DFT results

LDA run on GaPO4 (I-4) finished: effective mass of electrons = 0.55 m₀